DFT results

| compound | system | functional | remark | binding energy E_b of the carbon 1s level with respect to the vacuum level of the surface without adsorbates (calibrated to one measured line) [eV] |
|---|---|---|---|---|
| SiO2 (amorphous, Si-CH3 coverage 4.1 nm⁻²) | C atom (in a molecule with no bond to the surface; bonded to 3 F and C) of intact adsorbed CF3COOH, areal coverage of 0.69 per square nanometer | HSE06 ΔSCF on r2SCAN+rVV10 geometries | its lab check passed, but had no case like this; one small patch, and a learned potential made the glass | 298.06 |